Simulation summary

PBEsol predicts that the (101) surface of AcAsOZn in P4/nmm (7.6 Å film) has a calculated band gap of 1.05 eV.